DFT results

Experimentally, LaAlO3 (R-3c) has a formation enthalpy of -3588 kJ/mol for La2Al2O6 (298 K). According to GGA-PBEsol, rhombohedral perovskite lanthanum aluminate has a formation enthalpy of -3.40 eV atom⁻¹.
At the LDA level, PbSiO4 [P2/c] (remark: doubtful: it includes the strain energy of another functional's geometry) shows a formation enthalpy of -2.06 eV atom⁻¹.
According to AM05, Na4OI2 [I4/mmm] has a formation enthalpy of -1.36 eV atom⁻¹.
According to WC, In4AlN2As3 [R3m, no. 160] (remark: doubtful: it includes the strain energy of another functional's geometry) has a formation enthalpy of -0.01 eV atom⁻¹.
At the optB86b-vdW level, SnGeMo2O8 [Imm2, no. 44] (remark: not the ground state; doubtful: it includes the strain energy of another functional's geometry) shows a formation enthalpy of -1.88 eV atom⁻¹.
According to rVV10, Ba2IrNi [R3m, no. 160] has a formation enthalpy of -0.20 eV atom⁻¹.
According to MS-PBEl, NaIrSSe [R3m] has a formation enthalpy of -0.36 eV atom⁻¹.
At the vdW-DF level, Ta2P3 [P-6m2, no. 187] shows a formation enthalpy of -0.59 eV atom⁻¹.